DFT results

compound, space group, system, functional, remark, result, measured
trigonal TaSi2, P3112, "Mo substitutional on Ta, 1 in every 9 substituted", PET-OMat-S (machine-learned potential), -, energy of substitution 0.07 eV, -
HfTi4N5, R-3m, "S substituting for N (site 3 of 3), 20% S", DFT (r2SCAN), -, lattice parameter a 3.084 angstrom; c-axis lattice parameter 39.91 angstrom; average distance from the dopant site to its 6 nearest neighbors 2.571 angstrom; lattice volume change on a per-atom basis 10.36 %, -
monoclinic Pb5Se3Te2, C2/m, -, PW91, doubtful: it includes the strain energy of another functional's geometry, formation enthalpy -0.52 eV atom⁻¹, -
C54-TiSi2, -, "(100) face, thickness t = 4.7 Å", DFT-LDA, -, workfunction 4.16 eV, TiSi2 (Fddd): work function 3.95 eV